First-principles data

crystal, system, theory, remark, adsorption energy (negative if bound) [eV]
"Ta(NMe2)5 adsorbed on fluorinated bixbyite Y2O3(111), with 3.1 bridging F per nm²", "coverage 0.52 per nm², intact", r²SCAN+rVV10, not checked against measurements, -1.38